Q: What does r2SCAN give for a free-standing (101) slab, 0.75 nm thick, of dimolybdenum nitride (#141) (12-atomic-layer slab, both surfaces Mo-terminated and cut 0.94 Å above the next Mo/N layer, T = 300 K, transport along [010], projected onto atomic spheres)?
A: The layer-resolved ballistic conductance fraction (layer 1 from the top, Mo plane) is 18.9 %, the layer-resolved ballistic conductance fraction (layer 2 from the top, Mo plane) is 7.7 %, the layer-resolved ballistic conductance fraction (layer 3 from the top, N plane) is 1.7 %, the layer-resolved ballistic conductance fraction (layer 4 from the top, N plane) is 1.0 %, the layer-resolved ballistic conductance fraction (layer 5 from the top, Mo plane) is 7.9 % and the layer-resolved ballistic conductance fraction (layer 6 from the top, Mo plane) is 12.9 %.

Q: What does r2SCAN-D4/SMD//B3LYP-D4 with no outer waters give for the aqueous conversion of [Sn(OH)(H2O)3]⁺ (distorted seesaw, singlet) to [Sn(OH)(H2O)4]⁺ (square pyramidal, singlet) (atom balance closed with H2O(liq)) (remark: not checked against measurements)?
A: The standard-state Gibbs free energy change (25 °C) is 9.1 kJ mol⁻¹.

Q: What does r2SCAN+rVV10 give for the reaction Hf(NMe2)4 → Hf(NMe2)3* + NMe2* (Hf(NMe2)4 = tetrakis(dimethylamido)hafnium) at a full inhibitor layer of 1,2,4-triazole (bound by triazole → C2H3N3*; 3.8 per nm²), less one molecule per cell, on bare ruthenium(0001) (1.57 nm² supercell) (remark: the inhibitors move aside, over an unknown barrier)?
A: The transition-state Hf–N distance (reacting atoms) is 3.06 Å and the transition-state N–Ru distance (reacting atoms) is 2.02 Å.

Task: estimate the HSE06-D3(BJ)//r2SCAN+rVV10 result for MoO2Cl2 adsorbed on amorphous HfO2 with 6.7 OH per nm² (1.19 nm² cell) (remark: not checked against measurements; one patch of a glass that a learned potential made).
Answer: molecular ΔE_ads (negative for binding) -1.88 eV

Q: What does r2SCAN+rVV10 give for polar orthorhombic (Pca21) HfO2 with Y on 12.5% of the cation sites, Ce on 6.25% of the cation sites and compensating vacancies on 3.12% of the O sites (stress-free, one quasi-random Hf26Y4Ce2O62 cell) (remark: not checked against measurements; the polar phase is strongly distorted)?
A: The calculated energy band gap (counting any defect levels) is 2.07 eV.

Q: What does LAK on r2SCAN geometries give for an In atom (bonded to 6 O at 2.08 to 2.31 Å) in a-In–Ga–Zn–O with cation ratio In:Ga:Zn = 1:3:6 (pristine structure from quench run 2) (remark: such values missed their lab check, which had only other elements; a learned potential made the glass)?
A: The ¹¹⁵In nuclear quadrupole coupling constant (C_Q) is 168 MHz.

Q: What does transition-state theory on r2SCAN+rVV10 (no better than guessing on published processes) give for the initial uptake of (1,3-cyclohexadiene)(p-cymene)ruthenium after the inhibitor aniline (100 Pa; a full layer wherever it stays) on uncovered Ru(0001) compared with a SiOCH surrogate, methylated amorphous SiO2 carrying 2.8 Si-bound CH3 and 1.4 OH per nm² (under 10 Pa of precursor) (remark: this method missed its lab check on sticking probabilities; first steps on ideal surfaces, not a film's selectivity; one patch of a glass that a learned potential made; the limits are for a further step that takes 1 s or no time; the slab may have a lower form; this approach missed its lab check on selectivity; uptake on Ru(0001) may be too high; uptake on SiOCH is rough)?
A: The lower limit of log10 r_uptake(Ru(0001)) − log10 r_uptake(SiOCH) at 150 °C is 7.1, the lower limit of log10 r_uptake(Ru(0001)) − log10 r_uptake(SiOCH) at 250 °C is 5.8, the lower limit of log10 r_uptake(Ru(0001)) − log10 r_uptake(SiOCH) at 350 °C is 5.0, the orders of magnitude by which uptake on Ru(0001) is faster than on SiOCH at 150 °C, upper limit is 12.4, the orders of magnitude by which uptake on Ru(0001) is faster than on SiOCH at 250 °C, upper limit is 12.6 and the orders of magnitude by which uptake on Ru(0001) is faster than on SiOCH at 350 °C, upper limit is 12.8.

Task: estimate the r2SCAN+rVV10 result for a parallel bilayer of MoS2 midway between AbA BcB and AbA CaC stacking (at +4% biaxial strain, sites lettered from the bottom, anions in capitals) (remark: not checked against measurements).
Answer: energy relative to AbA BcB stacking 16.93 meV per unit cell and spacing of the atomic planes bounding the van der Waals gap 3.162 Å

Q: What does LC-ωPBE-D3(BJ)/SMD//B3LYP-D4 give for silicon–hydrogen bond hydrolysis by liquid water for silicon modeled as a SiH(SiH3)2-H cluster (alternative direct route with no adduct rather than the lowest route found, in neat water with 3 additional explicit waters) (remark: this method missed its lab check)?
A: The overall free-energy barrier ΔG‡ (25 °C, largest climb from the reactants or any earlier minimum) is 127.0 kJ mol⁻¹.

Q: What does LAK on r2SCAN geometries give for an O atom (bonded to 2 In and 1 Zn at 2.03 to 2.07 Å) in amorphous InGaZnO4 of low density (5.53 g/cm³) (defect-free, quenched sample 4) (remark: such values missed their lab check; a learned potential made the glass)?
A: The C_Q (e²qQ/h) of ¹⁷O is 4.45 MHz.

Task: estimate the r2SCAN+rVV10 result for a C atom (in C5HF6O2, which has no bond to the surface; bonded to 3 F and C; one of 2 alike) of reacted hexafluoroacetylacetone (enol) (split into C5HF6O2 (with no bond to the surface) and H (on N)) on β-Si3N4(0001) surface with 6.0 NH2 and 6.0 NH groups per nm² (θ = 0.67 nm⁻²) (remark: other products may be lower).
Answer: minimum C–F bond length 1.34 Å, distance from C to its farthest bonded F neighbor 1.36 Å, C-C bond distance 1.55 Å and height relative to the topmost heavy atom of the surface before adsorption 3.4 Å

Task: estimate the ωB97X-D3(BJ) result for gaseous CF3OCF=CF2⁻ (doublet, anion of: perfluoro(methyl vinyl ether)).
Answer: length of the shortest C-F bond 1.355 Å, longest C-F bond 1.398 Å, C–C bond distance 1.464 Å, length of the shortest C-O bond 1.322 Å and longest C-O bond 1.454 Å

Task: estimate the HSE06 result for the W interstitial in sinoite (disilicon dinitride oxide) (remark: a lower state may be missing; a charge may not be stable; this method missed its lab check on levels).
Answer: zero-phonon line (ZPL) for electron capture at q = +1 3.43 eV, reorganization energy for electron capture by the q = +1 defect 1.37 eV, ⟨ħω⟩ (e⁻ capture, initial q = +1) 55 meV, lower bound on the electron–phonon coupling strength (Huang–Rhys S) for electron capture at defect charge +1 25.0, classical electron capture barrier for charge state +1 0.77 eV and photoluminescence peak energy for radiative recombination of a conduction-band electron with the defect in charge state +1 2.06 eV

Q: What does harmonic transition-state theory on optB88-vdW//rev-vdW-DF2 give for CHOH* → CH* + OH* on Pt(111) (remark: the same calculation in rev-vdW-DF2 missed its lab check on barriers)?
A: The 200 °C forward rate constant, log10(k/s⁻¹) is 1.8, the 300 °C forward rate constant, log10(k/s⁻¹) is 3.8, the 400 °C forward rate constant, log10(k/s⁻¹) is 5.2 and the log10 k_b (s⁻¹ per site, unit coverages) at 300 °C is 6.0.

Q: What does rev-vdW-DF2//r2SCAN+rVV10 give for the removal of one surface atom as Al(g) on I-covered Al(111) at a coverage of 1.2 I atoms/nm², starting from the clean surface (0.83 nm² surface cell) (remark: not checked against measurements; an upper bound)?
A: The ΔE_removal at the most favorable site found, with any ligands drawn from the surface is 3.63 eV.

Q: What does r2SCAN+rVV10 give for initially bare Au(100), after adsorbing 8.9 Br per nm² (1.34 nm² cell) (remark: a rebuilt layer, which a real surface needn't reach)?
A: The back-bond scission count per cell is 14.